formula & symmetry & case & method & remark & result \\
\hline
Li2AlRhO4 & P2/m & - & HSE06 & - & lowest optical-branch frequency at the BZ center (negative for an imaginary mode) 157.8 cm⁻¹ \\
rhombohedral Co$_4$As$_3$PSeS$_3$ & R3 & - & PBEsol & - & direction-averaged hole mass m$_h$ (harmonic mean) 0.471 m0; G$_{VRH}$ 120.1 GPa; polycrystalline Young's modulus (Hill) 288.1 GPa; elastic constant C$_{11}$ 312.1 GPa; elastic constant C$_{12}$ 75.07 GPa; elastic constant C$_{13}$ 92.31 GPa \\
tetragonal Sr$_4$Sb$_2$O & I4mm & -1% uniaxial strain along [001] & PBEsol & doubtful & maximum distance from O to its first-shell neighbors 2.732 Å \\
rhombohedral LaSc$_2$Ga$_2$N$_5$ & R$\bar{3}$m & - & r²SCAN & - & calculated band gap E$_g$ 0.64 eV \\